- MoCoNi2Si5(100) surface in I-4m2, 7.5 Å film: DFT-PBEsol surface energy γ 1.90 J m-2
- Cd7ZnS7Te in R3m, neutral Cd-site vacancy (VCd) (site 6 of 7), 48-atom cell, from the pure elements: MACE-MPA-0 (machine-learned potential) formation enthalpy 2.76 eV
- Bi2Sb4O8BrCl in I4/mmm: DFT-r2SCAN formation energy per atom -1.33 eV/atom
- Ta8V8Fe5Co3 in P422: DFT-r2SCAN ρ_calc 11.39 g/cc, average nearest-neighbor distance ⟨dNN⟩ 2.458 Å, cell length a 5.845 Å, lattice parameter c 9.860 Å, average nearest-neighbor distance around Co (CN = 10) 2.486 Å, average nearest-neighbor distance around Fe (CN = 10) 2.516 Å